Relaxed structures from a DFT study of interstitial H in amorphous In-Sn-Zn oxide (In:Sn:Zn = 4:1:1)

They can include metastable forms and reference structures, such as a clean host or a free molecule. Learned potentials proposed many of the starting structures, and made any amorphous part.

A periodic cell (HIn40O90Sn10Zn10, charge +1), relaxed in HSE06:
151
Lattice="12.4089 0 0 0 12.4089 0 0 0 12.4089" pbc="T T T"
O 5.355 10.64 0.097
In 11.359 1.288 0.222
O 8.237 5.97 0.327
In 9.739 4.441 0.41
O 1.669 2.237 0.466
H 4.26 6.519 0.451
In 5.06 0.251 0.812
In 0.901 10.815 0.785
O 7.242 0.476 0.878
In 5.572 8.606 0.969
O 11.444 3.279 1.051
In 3.288 3.555 1.105
O 1.623 4.868 1.232
Sn 2.181 7.935 1.246
Zn 8.674 7.728 1.288
O 2.819 11.649 1.398
O 9.913 10.408 1.468
O 6.397 3.478 1.575
O 5.51 6.558 1.633
O 10.633 7.315 1.575
O 12.393 0.087 1.706
In 8.16 2.109 1.794
In 7.711 11.053 1.795
O 4.08 1.761 1.924
O 3.789 8.942 1.947
O 10.066 1.232 1.998
O 0.732 9.141 2.042
In 7.18 5.316 2.147
O 7.334 8.987 2.092
In 1.92 0.957 2.187
O 9.199 4.124 2.501
O 5.669 11.61 2.707
Zn 10.591 11.915 2.735
In 11.18 8.862 2.915
O 2.318 6.82 2.998
In 11.386 2.619 3.078
O 3.627 4.295 3.08
In 3.682 10.799 3.136
O 8.346 6.668 3.157
In 1.488 4.705 3.309
In 5.351 2.839 3.429
In 4.404 6.256 3.357
O 1.151 2.494 3.482
O 7.302 1.876 3.687
O 8.438 11.559 3.727
In 10.092 5.729 3.824
O 6.051 4.893 3.959
O 2.14 12.219 4.031
O 11.768 4.438 4.078
O 11.42 10.711 4.056
O 11.754 7.173 4.181
In 7.449 8.178 4.268
O 9.601 8.63 4.318
O 2.484 9.369 4.392
O 5.267 7.757 4.553
O 10.533 1.708 4.749
In 6.553 11.777 4.729
In 1.369 7.534 4.84
Zn 2.308 1.615 4.881
O 4.232 1.901 4.862
O 4.694 10.822 5.032
In 8.636 2.632 5.107
In 0.906 10.787 5.064
O 1.637 5.417 5.327
In 9.43 10.434 5.284
O 9.098 4.671 5.481
Sn 4.101 9.035 5.637
O 7.357 9.775 5.612
In 6.729 5.042 5.872
Zn 10.907 7.997 5.937
O 6.671 2.879 6.041
O 0.28 8.916 6.104
In 12.272 4.638 6.198
O 7.782 6.853 6.202
O 0.389 0.052 6.339
O 2.892 7.637 6.491
Sn 11.057 1.084 6.607
O 9.733 11.94 6.589
In 4.573 2.661 6.702
O 6.696 0.061 6.77
O 4.679 4.798 6.847
O 2.384 10.658 6.819
O 2.461 2.006 6.872
O 11.008 6.195 6.883
O 9.335 2.203 7.144
Zn 2.872 5.752 7.15
O 9.688 9.029 7.13
O 12.093 2.768 7.186
O 5.144 9.196 7.317
Sn 2.117 0.052 7.518
Sn 9.217 5.572 7.539
In 7.505 8.484 7.484
Zn 1.471 9.099 7.645
In 7.353 1.866 7.8
O 7.544 4.578 7.835
O 1.107 4.965 7.969
In 5.535 11.165 7.978
O 3.99 0.193 8.212
In 1.371 2.947 8.538
In 9.006 11.61 8.515
O 10.898 0.506 8.627
O 5.538 2.614 8.611
O 7.465 10.188 8.734
In 5.724 5.123 8.77
O 6.281 7.254 8.845
O 10.336 4.429 8.903
Zn 10.331 8.553 8.904
O 9 7.037 8.986
In 4.337 8.073 8.992
O 1.1 0.712 9.089
O 3.817 5.958 9.155
O 2.208 8.115 9.194
O 0.605 10.263 9.228
In 10.194 2.402 9.416
O 8.456 1.156 9.522
In 12.009 5.501 9.551
O 10.275 10.383 9.718
O 3.011 2.507 9.812
O 4.574 9.947 9.815
O 6.158 12.234 9.759
Sn 4.696 1.238 9.883
O 11.8 7.585 9.931
Sn 11.953 11.817 9.904
O 6.784 5.027 10.508
O 1.148 4.53 10.594
Sn 0.995 8.81 10.579
In 7.729 6.863 10.712
In 6.489 10.189 10.711
O 11.774 2.283 10.782
In 2.95 5.432 10.936
In 1.887 1.284 11.096
O 3.673 0.205 11.317
Zn 7.573 0.648 11.267
Zn 3.671 10.655 11.419
O 10.554 12.217 11.426
O 5.803 1.754 11.491
O 6.487 8.266 11.546
O 0.743 12.035 11.491
O 11.081 5.494 11.616
O 9.433 8.292 11.7
O 8.076 11.004 11.75
Sn 9.918 10.323 11.82
In 6.398 3.657 11.901
O 4.307 4.253 11.918
O 11.846 9.516 11.898
O 2.225 9.528 12
O 0.895 7.301 12.122
Sn 11.256 7.423 12.099
O 8.513 2.891 12.178
Zn 0.423 4.059 12.36
O 3.511 6.939 12.362

A periodic cell (HIn40O90Sn10Zn10, charge +1), relaxed in r2SCAN:
151
Lattice="12.4089 0 0 0 12.4089 0 0 0 12.4089" pbc="T T T"
O 5.335 10.596 0.079
In 11.334 1.057 0.335
O 8.227 5.899 0.322
O 1.696 2.266 0.434
In 9.73 4.368 0.389
In 5.025 0.238 0.775
O 7.223 0.436 0.845
O 11.439 3.087 0.847
In 5.404 8.405 0.84
In 0.891 10.84 0.812
In 3.291 3.603 1.163
O 1.573 4.856 1.325
Zn 8.595 7.681 1.276
Sn 2.213 7.974 1.332
O 9.89 10.441 1.432
O 2.837 11.702 1.371
O 6.429 3.399 1.629
O 10.558 7.331 1.559
In 7.621 10.971 1.732
O 12.402 0.034 1.844
In 8.121 2.027 1.816
O 5.598 6.515 1.754
O 4.065 1.77 1.933
O 10.023 1.177 2.021
O 7.249 8.917 2.028
O 3.807 9.002 2.048
O 0.749 9.185 2.102
In 1.923 0.981 2.21
In 7.2 5.252 2.183
O 9.327 3.996 2.517
O 5.669 11.656 2.692
In 11.155 8.887 2.868
Zn 10.407 11.911 2.903
In 11.296 2.677 3.03
O 2.338 6.809 3.061
In 3.712 10.844 3.149
O 3.601 4.261 3.171
O 8.355 6.612 3.167
In 1.472 4.706 3.396
In 4.414 6.229 3.399
O 1.096 2.489 3.493
In 5.319 2.781 3.48
O 7.251 1.699 3.738
O 8.464 11.491 3.673
In 10.119 5.791 3.898
O 6.048 4.811 3.964
O 2.144 12.204 4.041
O 11.766 4.45 4.093
O 11.813 7.218 4.131
O 11.374 10.688 4.097
In 7.397 8.188 4.183
O 9.579 8.572 4.277
O 2.497 9.374 4.415
O 5.271 7.727 4.62
O 10.493 1.618 4.666
In 6.589 11.919 4.685
Zn 2.242 1.606 4.894
O 4.19 1.799 4.889
In 1.396 7.537 4.885
In 0.896 10.754 5.031
In 8.609 2.605 5.084
O 4.742 10.885 5.061
In 9.4 10.364 5.31
O 9.041 4.637 5.435
O 1.637 5.424 5.43
O 7.348 9.757 5.588
Sn 4.116 9.08 5.653
In 6.681 5.027 5.874
Zn 10.938 8.028 5.891
O 6.611 2.857 6.011
O 0.297 8.922 6.141
In 12.254 4.639 6.249
O 7.788 6.82 6.204
O 0.419 12.401 6.333
Sn 11.068 1.021 6.515
O 2.929 7.656 6.573
O 9.771 11.889 6.59
In 4.506 2.615 6.73
O 10.945 6.213 6.696
O 6.847 0.086 6.785
O 4.625 4.771 6.819
O 2.378 2.004 6.863
O 2.473 10.596 6.854
O 9.346 2.179 7.085
O 12.025 2.732 7.099
O 9.709 9.004 7.1
Zn 2.838 5.731 7.219
O 5.22 9.215 7.297
Sn 2.173 0.012 7.485
Sn 9.165 5.65 7.458
In 7.492 8.492 7.457
Zn 1.504 9.063 7.669
In 7.355 1.988 7.817
O 7.549 4.522 7.827
In 5.585 11.206 7.915
O 4.082 0.317 8.078
O 1.065 4.913 8.085
In 8.934 11.71 8.502
O 10.943 0.56 8.597
O 5.526 2.701 8.64
In 1.244 2.832 8.553
In 5.711 5.073 8.738
O 7.477 10.197 8.722
O 10.256 4.553 8.809
O 6.277 7.219 8.787
O 8.976 7.1 8.936
In 4.345 8.09 8.918
Zn 10.354 8.561 8.879
O 1.162 0.571 9.108
O 3.833 5.96 9.13
In 10.273 2.513 9.16
O 2.217 8.095 9.233
O 0.604 10.229 9.235
O 8.498 1.272 9.507
In 12.015 5.318 9.663
O 4.558 9.993 9.739
O 10.258 10.416 9.675
O 6.202 12.286 9.71
O 2.991 2.516 9.799
Sn 11.931 11.779 9.849
Sn 4.716 1.27 9.868
O 11.774 7.547 9.966
O 12.168 2.997 10.156
O 6.721 5.045 10.52
Sn 0.972 8.777 10.599
In 7.724 6.861 10.655
In 6.466 10.198 10.682
O 1.318 5.241 11.036
In 1.944 1.255 11.088
In 3.377 5.736 11.104
O 3.686 0.152 11.251
Zn 7.636 0.721 11.263
O 10.422 12.343 11.308
Zn 3.677 10.595 11.379
O 5.787 1.749 11.511
O 6.447 8.241 11.459
O 11.05 5.475 11.638
H 1.081 6.043 11.628
O 0.525 12.243 11.579
O 9.354 8.307 11.658
O 8.048 11.029 11.704
Sn 9.88 10.352 11.785
In 6.437 3.65 11.932
O 11.8 9.576 11.889
O 4.368 4.214 11.983
O 2.137 9.66 11.973
Sn 11.156 7.435 12.074
O 8.485 2.818 12.173
O 0.801 7.367 12.249
Zn 0.527 3.93 12.387
O 3.553 7.32 12.374

A periodic cell (HIn40O90Sn10Zn10, charge +1), relaxed in HSE06:
151
Lattice="12.4089 0 0 0 12.4089 0 0 0 12.4089" pbc="T T T"
O 5.459 10.646 0.088
O 8.267 5.933 0.341
In 11.371 1.046 0.379
O 1.656 2.243 0.429
In 9.715 4.359 0.379
In 5.09 0.283 0.738
O 7.31 0.36 0.814
In 5.452 8.36 0.849
In 0.904 10.814 0.794
O 11.403 3.078 0.853
In 3.222 3.588 1.172
Zn 8.619 7.696 1.323
Sn 2.243 7.976 1.322
O 9.659 10.586 1.332
O 1.521 4.83 1.363
O 2.834 11.685 1.359
O 10.568 7.505 1.539
O 6.423 3.393 1.621
In 8.124 2.014 1.796
O 5.688 6.485 1.766
O 0.009 12.401 1.832
O 4.051 1.767 1.892
In 7.559 10.965 1.875
O 10.034 1.164 2.049
O 3.848 9.01 2
O 7.245 8.9 2.093
O 0.79 9.175 2.097
In 1.911 0.953 2.202
In 7.285 5.205 2.233
O 9.226 3.911 2.46
O 5.639 11.74 2.671
Zn 10.349 11.888 2.942
O 2.381 6.807 3.043
In 11.245 8.847 2.971
In 11.253 2.665 3.058
In 3.703 10.833 3.118
O 3.581 4.254 3.154
O 8.435 6.587 3.216
In 5.287 2.799 3.433
In 1.439 4.699 3.411
In 4.441 6.193 3.354
O 1.078 2.478 3.47
O 7.211 1.693 3.714
O 8.405 11.478 3.783
O 6.047 4.787 3.964
O 2.154 12.206 4.032
O 11.709 4.412 4.119
O 11.88 7.186 4.123
O 11.388 10.681 4.082
In 10.127 5.829 4.15
In 7.418 8.132 4.211
O 9.628 8.589 4.347
O 2.513 9.366 4.4
O 5.283 7.673 4.597
In 6.489 12.075 4.638
O 10.46 1.564 4.689
Zn 2.246 1.618 4.873
O 4.201 1.815 4.871
In 1.434 7.524 4.877
In 0.914 10.764 5.034
O 4.78 10.807 4.967
In 8.575 2.543 5.089
O 8.918 4.562 5.418
O 1.595 5.389 5.42
In 9.302 10.349 5.421
Sn 4.146 9.027 5.595
O 7.325 9.613 5.648
In 6.691 4.965 5.878
Zn 10.976 8.073 5.943
O 6.611 2.828 6.041
O 0.327 8.913 6.129
O 7.776 6.767 6.241
In 12.248 4.591 6.28
O 0.374 12.406 6.327
O 10.809 6.131 6.444
Sn 11.004 0.957 6.549
O 2.925 7.627 6.511
O 6.692 0.127 6.671
In 4.509 2.617 6.715
O 9.692 11.839 6.735
O 2.368 2.017 6.849
O 4.63 4.762 6.829
O 2.417 10.652 6.798
O 9.313 2.145 7.071
O 11.985 2.695 7.128
Zn 2.847 5.732 7.215
O 9.708 8.931 7.153
O 5.103 9.239 7.304
Sn 2.133 0.041 7.473
Sn 9.125 5.654 7.476
In 7.487 8.459 7.479
Zn 1.535 9.105 7.661
In 7.322 1.888 7.821
In 5.566 11.209 7.848
O 7.54 4.524 7.872
O 4.022 0.289 8.081
O 1.047 4.91 8.088
O 10.96 0.566 8.634
O 5.509 2.703 8.617
In 1.234 2.829 8.565
O 7.43 10.2 8.64
O 10.324 4.594 8.721
In 5.715 5.091 8.738
O 6.266 7.246 8.807
In 8.934 11.69 8.757
In 4.346 8.114 8.947
Zn 10.335 8.544 8.944
O 8.971 7.056 8.983
O 1.164 0.606 9.108
In 10.303 2.549 9.072
O 3.843 5.977 9.143
O 2.231 8.113 9.22
O 0.686 10.261 9.264
O 8.536 1.365 9.489
O 6.213 12.366 9.529
In 12.028 5.31 9.716
O 10.387 10.406 9.675
Sn 4.721 1.266 9.826
O 2.989 2.496 9.8
O 4.584 9.982 9.806
Sn 11.99 11.795 9.859
O 11.807 7.554 9.98
O 12.149 3.065 10.132
O 6.608 5.114 10.587
Sn 0.998 8.789 10.599
In 6.49 10.244 10.649
In 7.718 6.866 10.694
In 2 1.231 11.107
O 1.327 5.253 11.073
In 3.391 5.714 11.103
O 8.209 11.264 11.069
O 3.748 0.157 11.254
Zn 7.718 0.861 11.26
O 10.532 12.368 11.313
O 5.826 1.738 11.474
O 6.542 8.318 11.508
Zn 3.727 10.596 11.458
O 9.383 8.379 11.601
O 0.607 12.218 11.57
O 11.033 5.525 11.671
H 1.091 6.058 11.652
Sn 9.868 10.416 11.75
In 6.381 3.66 11.947
O 11.804 9.614 11.911
O 4.306 4.168 11.999
O 2.175 9.625 11.982
Sn 11.165 7.5 12.073
O 8.441 2.832 12.155
O 0.812 7.391 12.247
Zn 0.494 3.929 12.405
O 3.586 7.265 12.403

A periodic cell (HIn40O90Sn10Zn10, charge +1), relaxed in r2SCAN:
151
Lattice="12.4089 0 0 0 12.4089 0 0 0 12.4089" pbc="T T T"
O 5.366 10.532 0.082
In 11.483 1.092 0.237
O 8.353 5.75 0.325
O 1.311 2.161 0.444
In 5.047 0.184 0.785
O 7.265 0.396 0.843
In 5.476 8.281 0.782
In 0.902 10.757 0.814
In 3.16 3.497 1.079
O 1.532 4.823 1.13
Sn 2.278 7.915 1.22
O 11.202 3.983 1.296
Zn 8.73 7.532 1.275
O 2.805 11.628 1.414
O 10.039 10.347 1.474
H 11.34 4.887 1.624
O 10.748 7.227 1.594
O 6.358 3.319 1.677
O 5.774 6.393 1.689
In 7.64 10.883 1.691
O 12.371 12.341 1.825
O 10.181 1.322 1.904
O 3.944 1.709 1.864
In 8.118 1.952 1.915
O 7.327 8.809 1.97
O 3.892 8.881 2.021
O 0.793 9.06 2.051
In 1.852 0.906 2.261
In 7.342 5.071 2.256
O 5.679 11.585 2.645
Zn 10.508 11.917 2.795
In 11.202 8.897 2.873
O 3.591 4.237 3.035
O 2.36 6.764 2.98
In 11.2 2.756 3.145
O 8.969 3.629 3.086
O 8.437 6.528 3.142
In 3.739 10.766 3.13
In 4.466 6.187 3.248
In 1.481 4.715 3.293
O 1.046 2.502 3.488
In 5.265 2.763 3.466
O 8.54 11.48 3.593
O 7.121 1.553 3.806
O 11.781 4.585 4.014
O 6.033 4.799 4.008
In 10.165 6 4.082
In 7.445 8.167 4.103
O 11.43 10.681 4.121
O 2.155 12.22 4.083
O 9.577 8.54 4.194
O 11.833 7.311 4.345
O 2.576 9.374 4.422
O 5.349 7.628 4.578
In 6.642 11.939 4.639
O 10.486 1.646 4.744
Zn 2.177 1.634 4.94
O 4.124 1.849 4.892
In 1.488 7.539 4.854
In 8.6 2.757 5.038
O 4.819 10.83 5.027
In 0.942 10.8 5.109
O 1.638 5.408 5.323
In 9.465 10.346 5.266
O 7.4 9.719 5.547
Sn 4.241 9.006 5.603
O 9.598 4.676 5.702
O 6.645 2.942 5.992
In 6.513 5.14 5.969
Zn 11.133 8.03 6.135
In 12.218 4.644 6.194
O 7.868 6.756 6.153
O 0.43 8.962 6.189
O 0.41 0.107 6.366
O 2.994 7.636 6.501
Sn 11.043 1.094 6.602
O 9.797 11.877 6.599
In 4.526 2.595 6.732
O 6.811 0.065 6.799
O 2.401 2.074 6.926
O 4.595 4.754 6.904
O 2.453 10.743 6.852
O 9.331 2.217 7.12
O 9.732 8.978 7.065
Zn 2.872 5.767 7.17
O 11.171 6.271 7.201
O 12.043 2.81 7.304
O 5.24 9.155 7.311
In 7.501 8.442 7.405
Sn 9.219 5.573 7.547
Sn 2.098 0.11 7.597
Zn 1.673 9.125 7.655
In 7.358 1.962 7.768
O 7.524 4.54 7.83
O 1.159 5.021 7.902
In 5.551 11.161 7.918
O 4.047 0.284 8.139
In 8.914 11.665 8.483
O 5.543 2.651 8.635
In 1.449 3.07 8.627
O 10.892 0.558 8.662
O 6.298 7.1 8.718
O 7.488 10.134 8.71
In 5.672 4.99 8.877
Zn 10.322 8.568 8.878
O 10.236 4.477 9.019
O 8.992 7.077 8.962
In 4.429 8.001 9.046
O 1.055 0.787 9.186
O 2.273 8.103 9.189
O 0.713 10.337 9.237
In 10.169 2.438 9.318
O 3.811 5.916 9.269
In 12.025 5.622 9.352
O 8.424 1.202 9.52
O 4.586 9.951 9.739
O 10.256 10.375 9.68
O 6.204 12.21 9.741
Sn 4.752 1.207 9.888
O 3.072 2.438 9.866
O 11.817 7.676 9.88
Sn 11.902 11.763 9.887
O 1.146 4.467 10.468
Sn 1.032 8.81 10.546
O 6.865 4.92 10.55
In 7.763 6.805 10.671
In 6.511 10.199 10.688
In 1.987 1.197 11.15
In 2.859 5.633 11.115
O 11.171 2.671 11.236
O 3.711 0.093 11.297
Zn 7.649 0.887 11.337
O 6.425 8.179 11.348
O 11.165 5.52 11.431
Zn 3.724 10.541 11.391
O 10.464 12.2 11.387
O 5.747 1.745 11.548
O 0.599 12.126 11.565
O 9.451 8.196 11.724
Sn 9.936 10.257 11.83
O 4.182 4.213 11.902
O 11.877 9.499 11.885
O 8.073 10.814 11.876
In 6.236 3.697 12.028
O 0.954 7.247 12.035
O 2.203 9.584 11.988
In 9.7 4.211 12.099
Sn 11.309 7.387 12.088
O 8.297 2.747 12.22
Zn 0.307 4.025 12.208
O 3.606 7.15 12.335

A periodic cell (HIn40O90Sn10Zn10, charge +1), relaxed in HSE06:
151
Lattice="12.4089 0 0 0 12.4089 0 0 0 12.4089" pbc="T T T"
O 5.395 10.567 0.109
In 11.483 1.089 0.222
O 1.268 2.157 0.42
O 8.349 5.724 0.384
In 5.022 0.221 0.774
O 7.226 0.4 0.804
In 5.502 8.227 0.826
In 0.916 10.746 0.781
In 3.14 3.524 1.11
O 1.5 4.806 1.21
Sn 2.295 7.905 1.214
Zn 8.747 7.499 1.301
O 11.202 4.018 1.352
O 2.785 11.64 1.413
O 10.745 7.257 1.537
O 10.158 10.283 1.476
O 6.358 3.334 1.688
H 11.314 4.925 1.672
O 5.801 6.367 1.742
In 7.524 10.872 1.674
O 3.904 1.725 1.85
O 12.383 12.328 1.782
O 10.192 1.315 1.887
In 8.095 1.918 1.887
O 7.355 8.792 2.021
O 3.897 8.901 1.972
O 0.818 9.052 1.993
In 1.819 0.909 2.257
In 7.39 5.056 2.325
O 5.644 11.615 2.629
Zn 10.526 11.874 2.723
In 11.234 8.863 2.86
O 8.94 3.532 3.034
O 2.405 6.766 2.975
O 3.583 4.241 3.054
In 3.72 10.758 3.098
In 11.149 2.763 3.168
O 8.507 6.516 3.209
In 1.465 4.72 3.329
In 4.487 6.162 3.288
In 5.246 2.761 3.437
O 1.022 2.515 3.485
O 8.503 11.461 3.536
O 7.079 1.516 3.793
O 6.039 4.768 4.032
In 7.478 8.137 4.148
O 11.422 10.679 4.112
O 2.132 12.237 4.071
O 11.707 4.537 4.154
O 11.926 7.293 4.174
In 10.168 6.025 4.332
O 9.668 8.51 4.335
O 2.567 9.39 4.407
O 5.345 7.668 4.539
In 6.605 11.91 4.629
O 10.454 1.65 4.771
In 1.491 7.559 4.818
Zn 2.187 1.638 4.933
O 4.119 1.903 4.891
In 8.545 2.658 4.998
O 4.799 10.812 4.97
In 0.931 10.82 5.101
In 9.443 10.412 5.226
O 1.676 5.412 5.331
O 7.41 9.749 5.511
O 9.048 4.655 5.61
Sn 4.24 9.011 5.576
In 6.686 5.059 5.941
O 6.658 2.875 6.04
Zn 11.056 8.162 6.018
O 0.403 8.961 6.149
In 12.331 4.622 6.227
O 7.804 6.843 6.193
O 0.401 0.119 6.37
O 2.987 7.654 6.463
Sn 11.045 1.104 6.615
O 10.94 6.212 6.633
O 9.78 11.906 6.595
In 4.559 2.66 6.708
O 6.761 0.027 6.791
O 2.415 10.763 6.824
O 2.45 2.057 6.943
O 4.666 4.788 6.902
O 9.7 9.057 7.124
O 9.354 2.219 7.172
Zn 2.923 5.798 7.165
O 12.115 2.789 7.261
O 5.222 9.188 7.295
In 7.502 8.514 7.405
Sn 9.197 5.564 7.516
Sn 2.093 0.11 7.601
Zn 1.645 9.14 7.622
In 7.357 1.871 7.771
O 7.526 4.561 7.9
O 1.139 5.044 7.954
In 5.552 11.167 7.992
O 4.002 0.204 8.238
In 8.978 11.62 8.492
O 5.543 2.613 8.61
In 1.471 3.047 8.612
O 10.912 0.556 8.679
O 7.487 10.168 8.746
O 10.391 4.48 8.842
O 6.339 7.185 8.786
In 5.702 5.049 8.853
Zn 10.331 8.55 8.895
O 9.064 7.005 8.966
In 4.444 8.041 9.024
O 1.062 0.789 9.184
O 3.831 5.951 9.245
O 2.307 8.15 9.159
O 0.694 10.322 9.229
In 10.149 2.448 9.311
O 8.442 1.177 9.512
In 12.083 5.547 9.505
O 10.269 10.366 9.703
O 11.869 7.618 9.815
O 4.647 9.947 9.777
O 6.204 12.239 9.799
Sn 4.739 1.226 9.891
O 3.058 2.444 9.874
Sn 11.909 11.748 9.895
O 1.194 4.449 10.53
Sn 1.052 8.795 10.521
O 6.796 4.997 10.589
In 7.763 6.841 10.639
In 6.543 10.211 10.743
In 1.988 1.194 11.149
In 2.913 5.633 11.092
O 11.111 2.687 11.237
O 3.716 0.117 11.32
Zn 7.585 0.956 11.303
O 6.493 8.205 11.435
Zn 3.753 10.551 11.416
O 10.495 12.162 11.405
O 5.714 1.816 11.536
O 11.141 5.506 11.459
O 0.615 12.12 11.543
O 9.487 8.181 11.655
O 11.9 9.472 11.826
O 4.16 4.222 11.942
Sn 9.964 10.229 11.856
O 0.964 7.238 12.001
O 2.216 9.578 11.95
O 8.105 10.746 11.962
In 6.224 3.749 12.058
Sn 11.325 7.392 12.068
O 8.27 2.768 12.209
In 9.693 4.206 12.204
Zn 0.316 4.014 12.269
O 3.611 7.128 12.344

A periodic cell (HIn40O90Sn10Zn10, charge -1), relaxed in r2SCAN:
151
Lattice="12.4089 0 0 0 12.4089 0 0 0 12.4089" pbc="T T T"
O 5.313 10.544 0.094
In 11.48 1.209 0.347
O 8.338 5.759 0.414
O 1.686 2.207 0.586
In 4.973 0.168 0.838
In 5.445 8.325 0.848
In 0.943 10.84 0.833
O 7.155 0.371 0.887
O 11.325 3.37 1.004
In 3.333 3.512 1.102
O 1.666 4.891 1.08
Sn 2.244 7.958 1.219
Zn 8.657 7.566 1.292
O 9.955 10.408 1.448
O 10.638 7.353 1.534
O 2.856 11.674 1.469
O 6.357 3.364 1.684
In 7.642 10.911 1.739
O 0.026 0.039 1.832
O 5.78 6.458 1.772
In 8.071 1.931 1.888
O 10.059 1.178 1.952
O 4.067 1.716 1.996
O 3.846 8.928 2.048
O 7.318 8.853 2.023
O 0.792 9.147 2.038
In 1.927 0.98 2.324
In 7.348 5.097 2.313
O 5.681 11.528 2.72
In 11.184 8.946 2.817
Zn 10.503 11.951 2.851
O 8.988 3.6 2.962
O 2.352 6.802 2.966
In 11.139 2.797 3.063
O 3.591 4.27 3.07
In 1.457 4.753 3.218
O 8.45 6.578 3.189
In 3.729 10.788 3.19
In 4.445 6.219 3.299
O 1.06 2.581 3.522
In 5.27 2.775 3.524
O 8.508 11.511 3.639
O 7.1 1.554 3.821
O 11.727 4.592 4.027
O 6.016 4.811 4.025
O 11.921 7.378 4.101
O 11.414 10.71 4.086
O 2.16 12.27 4.135
In 10.188 6.047 4.169
In 7.423 8.17 4.167
O 9.625 8.564 4.296
O 2.541 9.416 4.442
O 5.283 7.724 4.577
O 10.543 1.677 4.714
In 6.611 11.927 4.702
In 1.464 7.577 4.827
Zn 2.154 1.758 4.968
O 4.103 1.89 4.95
In 8.576 2.672 4.989
In 0.904 10.851 5.103
O 4.757 10.904 5.133
O 1.682 5.446 5.283
In 9.421 10.428 5.267
O 8.983 4.724 5.506
O 7.362 9.781 5.545
Sn 4.18 9.062 5.658
Zn 11.032 8.209 5.934
In 6.609 5.043 5.953
O 6.581 2.882 6.065
In 12.325 4.664 6.153
O 7.713 6.895 6.163
O 0.372 8.995 6.156
O 0.392 0.133 6.362
O 10.905 6.281 6.424
O 2.951 7.667 6.535
Sn 11.024 1.197 6.641
O 9.87 11.912 6.591
In 4.526 2.597 6.814
O 6.893 0.044 6.876
O 4.626 4.783 6.934
O 2.45 10.722 6.873
O 2.385 2.144 6.951
O 9.278 2.242 6.987
O 9.689 9.091 7.083
O 12.127 2.853 7.168
Zn 2.897 5.769 7.161
Sn 9.143 5.739 7.343
O 5.217 9.188 7.346
Sn 2.128 0.141 7.51
In 7.44 8.523 7.454
Zn 1.557 9.16 7.679
In 7.42 2.044 7.85
O 7.557 4.616 7.883
O 1.125 5.089 7.916
In 5.533 11.213 7.959
O 4.074 0.38 8.076
In 8.895 11.671 8.409
O 10.541 4.829 8.611
O 10.858 0.657 8.685
O 5.569 2.693 8.728
In 1.32 3.046 8.663
O 6.274 7.183 8.825
O 7.446 10.169 8.763
In 5.683 5.041 8.898
O 8.971 7.158 8.856
Zn 10.307 8.662 8.867
In 4.337 8.019 9.028
O 1.103 0.704 9.106
O 2.181 8.102 9.204
O 0.622 10.316 9.202
O 3.806 5.945 9.289
H 10.052 4.415 9.355
O 8.323 1.026 9.534
In 12.257 5.731 9.528
O 10.248 10.47 9.692
O 11.785 7.737 9.842
O 4.522 9.94 9.762
O 6.042 12.187 9.841
Sn 4.661 1.266 9.937
O 3 2.492 9.854
Sn 11.934 11.858 9.861
In 10.095 2.201 10.011
O 1.245 4.567 10.556
O 6.919 4.974 10.558
In 7.764 6.878 10.616
Sn 0.988 8.884 10.58
In 6.452 10.165 10.716
O 12.175 2.234 10.979
In 1.819 1.291 11.145
In 2.947 5.647 11.193
O 3.594 0.167 11.317
Zn 7.474 0.641 11.314
O 11.062 5.558 11.383
Zn 3.673 10.631 11.374
O 10.475 12.36 11.392
O 6.476 8.205 11.467
O 0.652 12.011 11.535
O 5.71 1.753 11.584
O 9.388 8.267 11.623
Sn 9.912 10.363 11.796
O 8.043 10.946 11.797
O 4.317 4.261 11.911
O 11.813 9.533 11.897
In 6.355 3.674 12.007
O 0.883 7.309 12.038
O 2.201 9.605 12.008
Sn 11.226 7.44 12.058
O 8.351 2.694 12.236
Zn 0.459 3.911 12.289
In 9.712 4.255 12.314
O 3.606 7.217 12.357
